| formula | case | theory | remark | electronic energy of the singlet relative to the triplet [eV] |
|---|---|---|---|---|
| gaseous TiMe⁺ | triplet, cation of: methyltitanium | r2SCAN-D4//ωB97X-D3(BJ) | the singlet is spin-contaminated, so the true gap is probably about twice this | 0.50 |
| gaseous Ru(acac)⁺ | triplet, cation of: (acetylacetonato)ruthenium | ωB97M-V//ωB97X-D3(BJ) | the singlet is spin-contaminated, so the true gap is probably about twice this | 0.36 |
| gaseous MoCl4(NEtMe)⁻ | triplet, anion of: tetrachloro(ethylmethylamido)molybdenum | PBE0-D3(BJ)//ωB97X-D3(BJ) | the singlet is spin-contaminated, so the true gap is probably about twice this | 0.36 |
| gaseous MoEtCl3 | name: trichloro(ethyl)molybdenum | ωB97M-V//ωB97X-D3(BJ) | the singlet is spin-contaminated, so the true gap is probably about twice this | 0.35 |
| gaseous NbS⁺ | triplet, cation of: niobium monosulfide | r2SCAN-D4//ωB97X-D3(BJ) | the singlet is spin-contaminated, so the true gap is probably about twice this | 0.15 |
| gaseous TaF2⁺ | triplet, cation of: tantalum difluoride | r2SCAN-D4//ωB97X-D3(BJ) | the singlet is spin-contaminated, so the true gap is probably about twice this | 0.18 |
| gaseous Ru(EtCp)(CO)⁻ | triplet, anion of: carbonyl(ethylcyclopentadienyl)ruthenium | r2SCAN-D4//ωB97X-D3(BJ) | the singlet is spin-contaminated, so the true gap is probably about twice this | 0.15 |
| gaseous PtS | name: platinum monosulfide | r2SCAN-D4//ωB97X-D3(BJ) | the singlet is spin-contaminated, so the true gap is probably about twice this | 0.23 |
| gaseous Mo(NtBu)Me⁺ | triplet, cation of: (tert-butylimido)(methyl)molybdenum | r2SCAN-D4//ωB97X-D3(BJ) | the singlet is spin-contaminated, so the true gap is probably about twice this | 0.32 |
| gaseous W(OMe)3⁻ | triplet, anion of: trimethoxotungsten | B2GP-PLYP-D3(BJ)//ωB97X-D3(BJ) | spin-contaminated | 0.43 |
| gaseous Ni(NH2)⁻ | triplet, anion of: amidonickel | PBE0-D3(BJ)//ωB97X-D3(BJ) | the singlet is spin-contaminated, so the true gap is probably about twice this; a ground state's spin is unsure | 0.20 |
| gaseous TaEt | name: ethyltantalum | B2GP-PLYP-D3(BJ)//ωB97X-D3(BJ) | the singlet is spin-contaminated, so the true gap is probably about twice this | 0.31 |
| gaseous Zr(SH)⁺ | triplet, cation of: (sulfanyl)zirconium | ωB97M-V//ωB97X-D3(BJ) | the singlet is spin-contaminated, so the true gap is probably about twice this | 0.20 |
| gaseous Ge(hmds)⁻ | triplet, anion of: (bis(trimethylsilyl)amido)germanium | r2SCAN-D4//ωB97X-D3(BJ) | the singlet is spin-contaminated, so the true gap is probably about twice this | 0.19 |
| gaseous V(NH2)2⁺ | triplet, cation of: diamidovanadium | r2SCAN-D4//ωB97X-D3(BJ) | the singlet is spin-contaminated, so the true gap is probably about twice this | 0.55 |
| gaseous PdF2 | name: palladium difluoride | PBE0-D3(BJ)//ωB97X-D3(BJ) | the singlet is spin-contaminated, so the true gap may differ much; a ground state's spin is unsure | 0.11 |